transition-state theory on r2SCAN+rVV10 (no better than guessing on published processes) run on bare TiN(100) vs. a-SiO2, σ(OH) = 4.1 nm⁻², initial uptake of bis(tert-butylimido)bis(dimethylamido)molybdenum after the inhibitor pyridine (100 Pa; a layer with a one-molecule gap in each cell wherever it stays), precursor pressure at the surface 10 Pa (remark: this method missed its lab check on sticking probabilities; first steps on ideal surfaces, not a film's selectivity; one patch of a glass that a learned potential made; the limits are for a further step that takes 1 s or no time; the slab has a lower form; this approach missed its lab check on selectivity; uptake on SiO2 may be too high; uptake on TiN(100) is rough) finished: lower-bound log₁₀ uptake-rate ratio, TiN(100)/SiO2, at 150 °C = -26.9, lower-bound log₁₀ uptake-rate ratio, TiN(100)/SiO2, at 250 °C = -26.2, lower-bound log₁₀ uptake-rate ratio, TiN(100)/SiO2, at 350 °C = -25.6, log10(r_TiN(100)/r_SiO2) upper bound (150 °C) = -18.2, log10(r_TiN(100)/r_SiO2) upper bound (250 °C) = -16.9, log10(r_TiN(100)/r_SiO2) upper bound (350 °C) = -15.9